Computed values

crystal & space group & case & theory & result \\
\hline
trigonal Fe$_{5}$Ge & P$\bar{3}$m1, trigonal & (11$\bar{2}$0) facet, film thickness 4.0 Å & DFT-HSE06 & computed E$_{gap}$ 0.00 eV \\
monoclinic Cd$_{3}$Hg$_{4}$ZnS$_{8}$ & Pm, monoclinic & neutral S monovacancy (site 3 of 8), 32-site supercell & DFT-r2SCAN & average outward displacement of the defect's nearest neighbors -0.301 Å; max. displacement of host atoms 0.761 Å \\
SrTaF7 & P21/m & Cl substituting for F (site 3 of 5), 1 in 28 & DFT-r2SCAN & lattice constant a 4.931 Å; length of lattice vector b 7.265 Å; unit-cell parameter c 6.795 Å; mean distance between the dopant and the closest atom 2.389 Å; volume change per atom 3.171 % \\
tetragonal BaTiNiAs$_{2}$ & I$\bar{4}$m2, tetragonal & - & r2SCANh & computed width of the largest electronic gap close to E$_{F}$ 0.450 eV; computed highest occupied to lowest unoccupied eigenvalue gap 0.450 eV \\